Relaxed structures from a DFT study of N on O's site next to Si on Al's site in Al2O3 (R-3c)

They can include metastable forms, forms that only their symmetry keeps from distorting, and reference structures, such as a clean host or a free molecule. Many lattices were held, and may come from another functional. Learned potentials proposed many of the starting structures, and made any amorphous part.

A supercell with the defect (31 Al, 1 N, 47 O and 1 Si atoms, charge -2), relaxed in r2SCAN:
80
Lattice="4.7596 8.2438 0 9.5191 0 0 4.7596 -2.7479 -8.6642" pbc="T T T"
Al 16.658 4.114 -8.472
Al 9.529 0.005 -8.434
Al 14.275 0.003 -8.432
Al 11.9 4.121 -8.435
O 5.588 -1.383 -7.698
O 7.927 -0.042 -7.698
O 12.661 5.533 -7.668
O 10.44 -1.376 -7.577
O 12.612 -0.105 -7.581
O 10.268 1.501 -7.589
O 14.999 1.504 -7.605
O 8.057 2.745 -7.591
O 12.819 2.738 -7.588
O 10.245 4.015 -7.58
O 15.007 4.018 -7.596
O 17.38 5.603 -7.594
Al 14.19 5.516 -6.776
Al 9.574 5.567 -6.776
Al 7.148 1.237 -6.75
Al 11.9 1.382 -6.743
Al 11.885 -1.389 -6.277
Al 14.306 2.75 -6.282
Al 9.505 2.768 -6.281
O 4.006 -1.501 -5.42
O 8.804 -1.46 -5.402
N 6.399 0.116 -5.401
O 11.17 0.113 -5.421
O 8.642 1.405 -5.418
O 13.341 1.393 -5.423
O 11.17 2.645 -5.422
O 6.412 2.668 -5.417
O 13.551 4.234 -5.42
O 8.798 4.253 -5.415
O 10.997 5.476 -5.41
O 15.719 5.5 -5.411
Si 7.121 -1.334 -4.924
Al 4.721 0.015 -4.564
Al 7.14 4.12 -4.59
Al 9.556 0.076 -4.524
Al 11.929 4.064 -4.52
Al 7.115 1.405 -4.104
Al 11.906 1.372 -4.099
Al 9.454 5.48 -4.072
Al 14.327 5.46 -4.068
O 3.252 0.017 -3.26
O 7.883 2.891 -3.263
O 10.446 4.131 -3.254
O 7.816 5.384 -3.255
O 15 6.989 -3.252
O 8.17 0.202 -3.156
O 5.471 1.269 -3.215
O 10.302 1.299 -3.245
O 12.629 2.8 -3.245
O 5.701 4.085 -3.249
O 10.022 6.958 -3.156
O 12.771 5.174 -3.142
Al 11.908 6.849 -2.582
Al 4.748 2.727 -2.384
Al 9.532 2.754 -2.398
Al 7.125 6.891 -2.393
Al 4.733 -0.002 -1.898
Al 9.525 0.033 -1.879
Al 7.134 4.118 -1.938
Al 11.925 4.092 -1.873
O 1.647 -0.119 -1.085
O 6.409 -0.118 -1.1
O 4.034 1.478 -1.078
O 8.771 1.528 -1.092
O 6.235 2.744 -1.079
O 10.971 2.756 -1.084
O 4.078 3.999 -1.086
O 8.783 4.027 -1.098
O 6.396 5.598 -1.09
O 11.175 5.603 -1.107
O 8.57 6.841 -1.091
O 13.361 6.871 -1.099
Al 9.524 5.5 -0.252
Al 7.139 1.36 -0.249
Al 4.752 5.497 -0.241
Al 2.384 1.375 -0.035

A supercell with the defect (31 Al, 1 N, 47 O and 1 Si atoms, charge -2), relaxed in HSE06:
80
Lattice="4.7596 8.2438 0 9.5191 0 0 4.7596 -2.7479 -8.6642" pbc="T T T"
Al 16.658 4.114 -8.469
Al 9.529 0.005 -8.434
Al 14.273 0.002 -8.432
Al 11.901 4.12 -8.436
O 5.588 -1.382 -7.699
O 7.927 -0.042 -7.7
O 12.662 5.531 -7.672
O 10.438 -1.377 -7.575
O 12.611 -0.106 -7.581
O 10.269 1.502 -7.59
O 14.999 1.503 -7.605
O 8.058 2.745 -7.592
O 12.82 2.737 -7.589
O 10.245 4.017 -7.579
O 15.007 4.017 -7.597
O 17.379 5.604 -7.594
Al 14.188 5.513 -6.778
Al 9.574 5.57 -6.777
Al 7.149 1.233 -6.749
Al 11.9 1.382 -6.744
Al 11.884 -1.389 -6.276
Al 14.307 2.748 -6.282
Al 9.506 2.769 -6.28
O 4.006 -1.501 -5.422
O 8.796 -1.463 -5.396
N 6.403 0.115 -5.396
O 11.169 0.114 -5.422
O 8.644 1.406 -5.42
O 13.341 1.392 -5.424
O 11.171 2.646 -5.422
O 6.412 2.668 -5.417
O 13.552 4.233 -5.422
O 8.8 4.254 -5.415
O 11.001 5.484 -5.404
O 15.718 5.5 -5.411
Si 7.122 -1.334 -4.912
Al 4.722 0.015 -4.565
Al 7.14 4.12 -4.591
Al 9.555 0.078 -4.523
Al 11.931 4.063 -4.52
Al 7.115 1.405 -4.102
Al 11.906 1.372 -4.099
Al 9.454 5.48 -4.07
Al 14.328 5.459 -4.067
O 3.251 0.018 -3.262
O 7.883 2.892 -3.264
O 10.446 4.131 -3.255
O 7.816 5.384 -3.256
O 15 6.989 -3.253
O 8.173 0.205 -3.158
O 5.471 1.27 -3.214
O 10.303 1.3 -3.245
O 12.629 2.799 -3.246
O 5.702 4.084 -3.249
O 10.018 6.96 -3.159
O 12.771 5.17 -3.145
Al 11.908 6.849 -2.576
Al 4.748 2.727 -2.386
Al 9.533 2.754 -2.401
Al 7.125 6.891 -2.396
Al 4.732 -0.001 -1.898
Al 9.526 0.033 -1.879
Al 7.134 4.118 -1.937
Al 11.925 4.091 -1.872
O 1.647 -0.12 -1.087
O 6.409 -0.119 -1.1
O 4.035 1.478 -1.079
O 8.771 1.528 -1.092
O 6.235 2.743 -1.078
O 10.969 2.757 -1.086
O 4.079 3.999 -1.087
O 8.782 4.027 -1.099
O 6.396 5.598 -1.09
O 11.176 5.603 -1.107
O 8.57 6.84 -1.093
O 13.36 6.871 -1.1
Al 7.138 1.36 -0.251
Al 9.524 5.5 -0.253
Al 4.751 5.498 -0.242
Al 2.384 1.375 -0.035

A supercell with the defect (31 Al, 1 N, 47 O and 1 Si atoms, charge -2), relaxed in PBEsol:
80
Lattice="4.7596 8.2438 0 9.5191 0 0 4.7596 -2.7479 -8.6642" pbc="T T T"
Al 16.658 4.114 -8.466
Al 9.53 0.004 -8.431
Al 14.274 0.003 -8.428
Al 11.9 4.12 -8.432
O 5.591 -1.382 -7.692
O 7.926 -0.046 -7.691
O 12.657 5.535 -7.662
O 10.445 -1.377 -7.58
O 12.612 -0.106 -7.58
O 10.267 1.502 -7.588
O 14.998 1.508 -7.607
O 8.055 2.742 -7.59
O 12.821 2.739 -7.588
O 10.241 4.011 -7.583
O 15.006 4.02 -7.595
O 17.381 5.603 -7.592
Al 7.148 1.241 -6.752
Al 14.192 5.517 -6.778
Al 9.573 5.564 -6.778
Al 11.9 1.382 -6.744
Al 11.887 -1.389 -6.275
Al 9.505 2.767 -6.279
Al 14.305 2.751 -6.28
O 4.007 -1.503 -5.417
O 8.815 -1.457 -5.415
N 6.395 0.118 -5.409
O 11.172 0.114 -5.421
O 8.639 1.405 -5.415
O 13.341 1.395 -5.422
O 11.169 2.644 -5.42
O 6.414 2.666 -5.421
O 13.552 4.237 -5.417
O 8.798 4.253 -5.418
O 10.991 5.466 -5.423
O 15.718 5.499 -5.414
Si 7.122 -1.336 -4.924
Al 4.723 0.015 -4.566
Al 7.14 4.12 -4.594
Al 9.554 0.073 -4.527
Al 11.928 4.068 -4.522
Al 7.113 1.402 -4.105
Al 11.905 1.372 -4.098
Al 9.459 5.479 -4.073
Al 14.325 5.464 -4.069
O 3.257 0.016 -3.259
O 7.881 2.891 -3.265
O 5.702 4.085 -3.251
O 10.448 4.131 -3.252
O 7.817 5.384 -3.257
O 14.999 6.992 -3.251
O 8.163 0.196 -3.154
O 5.47 1.268 -3.215
O 10.299 1.295 -3.242
O 12.626 2.804 -3.242
O 10.031 6.958 -3.155
O 12.771 5.179 -3.135
Al 11.909 6.848 -2.571
Al 4.748 2.731 -2.386
Al 9.53 2.752 -2.401
Al 7.127 6.89 -2.396
Al 4.732 0.001 -1.895
Al 9.529 0.032 -1.876
Al 7.135 4.117 -1.937
Al 11.922 4.088 -1.868
O 1.652 -0.117 -1.084
O 6.41 -0.122 -1.1
O 4.031 1.48 -1.076
O 8.771 1.528 -1.092
O 6.234 2.744 -1.08
O 10.969 2.75 -1.082
O 4.08 3.999 -1.085
O 8.784 4.025 -1.099
O 6.398 5.599 -1.092
O 11.177 5.604 -1.106
O 8.571 6.841 -1.092
O 13.359 6.871 -1.098
Al 7.138 1.359 -0.251
Al 9.525 5.501 -0.254
Al 4.751 5.498 -0.243
Al 2.383 1.375 -0.036

A supercell with the defect (31 Al, 1 N, 47 O and 1 Si atoms, charge -2), relaxed in RPBE:
80
Lattice="4.7596 8.2438 0 9.5191 0 0 4.7596 -2.7479 -8.6642" pbc="T T T"
Al 16.658 4.114 -8.469
Al 9.529 0.004 -8.43
Al 14.275 0.003 -8.427
Al 11.899 4.121 -8.431
O 5.592 -1.378 -7.685
O 7.929 -0.049 -7.685
O 12.654 5.534 -7.656
O 10.441 -1.377 -7.58
O 12.614 -0.103 -7.58
O 10.269 1.498 -7.588
O 15 1.505 -7.607
O 8.05 2.742 -7.589
O 12.817 2.739 -7.587
O 10.243 4.015 -7.583
O 15.008 4.024 -7.596
O 17.383 5.599 -7.592
Al 7.147 1.24 -6.752
Al 14.192 5.517 -6.779
Al 9.573 5.565 -6.779
Al 11.9 1.382 -6.743
Al 11.887 -1.389 -6.275
Al 9.505 2.767 -6.279
Al 14.305 2.751 -6.28
O 4.007 -1.499 -5.417
O 8.812 -1.45 -5.422
N 6.392 0.117 -5.414
O 11.17 0.11 -5.421
O 8.642 1.405 -5.416
O 13.345 1.395 -5.422
O 11.167 2.648 -5.421
O 6.411 2.669 -5.422
O 13.55 4.234 -5.418
O 8.797 4.25 -5.418
O 10.999 5.466 -5.429
O 15.722 5.499 -5.414
Si 7.122 -1.334 -4.928
Al 4.725 0.015 -4.567
Al 7.14 4.12 -4.594
Al 9.552 0.072 -4.527
Al 11.928 4.069 -4.522
Al 7.112 1.4 -4.108
Al 11.906 1.372 -4.098
Al 9.459 5.479 -4.074
Al 14.325 5.464 -4.071
O 3.254 0.015 -3.26
O 7.884 2.887 -3.265
O 5.698 4.085 -3.252
O 10.445 4.132 -3.253
O 7.819 5.388 -3.257
O 15 6.988 -3.252
O 8.158 0.196 -3.152
O 5.473 1.27 -3.216
O 10.3 1.298 -3.242
O 12.628 2.801 -3.242
O 10.034 6.953 -3.153
O 12.773 5.184 -3.134
Al 11.909 6.848 -2.583
Al 4.748 2.73 -2.386
Al 9.53 2.753 -2.4
Al 7.126 6.89 -2.395
Al 4.733 0.001 -1.894
Al 9.528 0.032 -1.874
Al 7.134 4.117 -1.937
Al 11.922 4.089 -1.866
O 1.65 -0.112 -1.083
O 6.408 -0.118 -1.1
O 4.028 1.476 -1.075
O 8.77 1.525 -1.09
O 6.238 2.743 -1.08
O 10.975 2.75 -1.081
O 4.077 4.001 -1.083
O 8.782 4.029 -1.099
O 6.395 5.596 -1.091
O 11.174 5.601 -1.106
O 8.574 6.842 -1.09
O 13.363 6.871 -1.099
Al 7.138 1.359 -0.251
Al 9.525 5.501 -0.254
Al 4.751 5.498 -0.242
Al 2.383 1.376 -0.033
